Computed values

Calculations on ZnNiO2 [R-3m, no. 166] with r2SCAN+U yield a free path beyond which half of the heat is carried at 300 K by the Boltzmann equation in r2SCAN+U of 33.6 nm and a share of the heat-carrying phonons' scattering that is by four-phonon collisions at 300 K by the Boltzmann equation in r2SCAN+U of 10.8 %.
Calculations on CrTiSbO6 [P4_2nm, no. 102] with r2SCAN+U yield a free path beyond which half of the heat is carried at 300 K by the Boltzmann equation in r2SCAN+U of 98.1 nm and a share of the heat-carrying phonons' scattering that is by four-phonon collisions at 300 K by the Boltzmann equation in r2SCAN+U of 2.8 %.